Calculated properties

## NaAgSc₂O₄ (P3̄m1)
HSE06 results
computed bandgap energy: 4.2 eV

## Sn₃Sb₂Te₃ (R3m)
r²SCAN+rVV10 results
calculated density: 6.37 g/cc
signed distance to the hull of all other phases (positive above): 18 meV/atom
cohesive energy: 3.10 eV per atom

## SrYScHf₂N₅ (R3m)
r2SCAN results
mean atomic volume: 13 A^3/atom

## BeB₁₂H₁₀ (C2/c)
HSE06 results
computed bandgap energy: 5.5 eV

## Li2Mg3Hg3SiS9 (Cm)
r2SCAN results
calculated density: 4.09 g/cc
signed distance to the hull of all other phases (positive above): 53 meV/atom
cohesive energy: 3.27 eV per atom

## B₈SbAs₅P₂ (Pm)
r2SCAN results
calculated density: 4.91 g/cc
signed distance to the hull of all other phases (positive above): 110 meV/atom
cohesive energy: 4.68 eV per atom

## Hf₂Si₂Te₃S₄ (P1̄)
r²SCAN+rVV10 results
calculated density: 4.97 g/cc
signed distance to the hull of all other phases (positive above): 40 meV/atom
cohesive energy: 4.88 eV per atom

## Ru₃Nb₅O₁₆ (P4̄2₁m)
r2SCAN results
remark: the magnetic order is undecided
magnetic moment per atom: 0.0 μ_B/atom

## TiSnO₃ (R3̄)
HSE06 results
mean atomic volume: 17 A^3/atom

## Cs₄Zr₅O₁₂ (P3̄m1)
r²SCAN+rVV10 results
bulk modulus K: 98 GPa

## K₈Na₃GaAl₄F₂₄ (Pm3̄m)
r2SCAN results
calculated density: 3.05 g/cc
signed distance to the hull of all other phases (positive above): 42 meV/atom
cohesive energy: 4.58 eV per atom

## LaSn₄Te₂ (P3̄m1)
r2SCAN results
mean atomic volume: 39 A^3/atom

## In8W7Se15S7 (P3)
r2SCAN results
calculated density: 6.15 g/cc
signed distance to the hull of all other phases (positive above): 22 meV/atom
cohesive energy: 4.31 eV per atom

## Mn₂Ru₃Si (010) (Immm)
r2SCAN results
work function Φ: 4.6 eV

## FeV₂N₃ (P6̄m2)
r2SCAN results
heat of formation: -0.9 eV per atom

## AlTiO₃ (0001) (R3̄)
r2SCAN results
surface energy per unit area: 1.3 J/m2